| crystal | space group | system | theory | remark | result |
|---|---|---|---|---|---|
| hexagonal gallium(III) nitride | - | F at the N position paired with F at the N position (F_N–F_N), charge +1, spin 1/2, about C1 symmetry, nucleus: Ga with 1 F at 1.88 Å, 2 N at 1.92 to 1.93 Å and 1 Ga at 2.51 Å, 3.19 Å from the atom with the most spin | PBEsol on HSE06 geometries | this charge is never the stable one | ⁶⁹Ga quadrupolar coupling constant CQ 44.7 MHz; integrated spin magnetization in the atom's Voronoi volume 0.147 electrons |
| tetragonal TiAlN2 | No. 141 | Mg at the Al position (Mg_Al), alloy with ordered site occupancies | RPBE on r2SCAN geometries | not checked against measurements | heat of solution of magnesium (references: bulk Mg and bulk Al) -0.18 eV |
| α-AlF3(01-12) at its sixfold site | - | reaction Al(OiPr)2* + F* + iPrOH(g) → Al(OiPr)3* + HF(g) at a top Al atom (originally bonded to 6 F), 1.92 nm² cell | RPBE//r2SCAN+rVV10 | not checked against measurements; a state may be metastable | ΔE of ligand uptake 2.27 eV |
| a-InGaZnO4 (cooling rate 3 K/ps) | - | metal with a share of the trapped electrons at an O vacancy (charge 0) | HSE06 ΔSCF on r2SCAN geometries | not checked against measurements; a learned potential made the glass; some sites may ionize in a larger cell; some sites include a lasting rearrangement of the glass | site-averaged In 3d CLS (22 In sites, site BE minus mean In BE in the defect-free film) -0.36 eV; ΔEB(In 3d) relative to the In average in the defect-free film (minimum of 22 In sites) -0.91 eV; In 3d BE shift vs. the defect-free film's In mean (highest of 22 sites occupied by In) 0.27 eV; In 3d XPS BE shift variability between sites where the probed atom is In (1 SD, n = 22) 0.33 eV; In 3d core-level shift (CLS) averaged over the 4 sites with 3 O as bonded neighbours and referenced to the mean In binding energy in the defect-free film -0.23 eV; In 3d core-level shift (CLS) averaged over the 9 sites with 4 O as bonded neighbours and referenced to the mean In binding energy in the defect-free film -0.35 eV |
| reaction HCOOH* → HCO* + OH* on Ir(111) precovered with 1.9 (MeCp) per nm² | - | slab cell with a surface area of 1.61 nm² | harmonic transition-state theory on RPBE//rev-vdW-DF2 | the reactant is unbound in this method, so this means little | decadic logarithm of the forward rate coefficient in s⁻¹ at 200 °C 5.7; decadic logarithm of the forward rate coefficient in s⁻¹ at 300 °C 6.8; decadic logarithm of the forward rate coefficient in s⁻¹ at 400 °C 7.5 |
| In-Ga-Zn oxide (amorphous, 3:1:1 metal atomic ratio) | - | O atom (bonded to 3 In; 3.78 Å from the defect) at an O vacancy (charge 0; the missing O was bonded to 2 In and 2 Zn; nearest metals Zn at 1.4 Å, Zn at 1.5 Å, In at 2.4 Å, In at 2.6 Å and Zn at 3.6 Å) | r²SCAN | not checked against measurements; a learned potential made the glass; with the core hole its sign may differ | ΔEB(O 1s, initial state) with respect to the pristine-film O average -0.02 eV; initial-state O 1s core-level binding energy shift relative to the same atom in the defect-free structure -0.07 eV |
| dissociation of adsorbed AlClF2 into AlClF* and F* on Al-terminated NiAl(100) | - | - | optB88-vdW//rev-vdW-DF2 | the same calculation in rev-vdW-DF2 missed its lab check | transition-state energy relative to the adsorbed reactant 0.41 eV; transition-state energy relative to the gas-phase reactant -2.39 eV |
| bond scission step Al(CH3)2Cl* → Al(CH3)2* + Cl* on the Al/Sc-terminated (111) facet of Al3Sc decorated with Al adatoms at 16.4 nm⁻² | - | slab cell with a surface area of 1.16 nm² | RPBE//rev-vdW-DF2 | the surface itself rearranges | transition-state energy relative to the gas-phase reactant -0.27 eV |